{"formula": "Ta4NbRe3", "sg": "P4/mmm", "case": "(001) surface", "xc": "PBEsol", "surface energy [J/m²]": 3.61}
{"formula": "Hf3N4 (hafnium nitride)", "sg": "No. 63", "case": "(001) face", "xc": "r2SCAN", "remark": "may be polar", "surface energy [J/m²]": 1.90}
{"formula": "Pt3Al5Ge", "sg": "P3m1", "case": "(10-11) surface", "xc": "r2SCAN", "surface energy [J/m²]": 1.23}
{"formula": "Ba2RbGeO4F", "sg": "No. 140", "case": "(112) face", "xc": "r2SCAN", "surface energy [J/m²]": 0.66}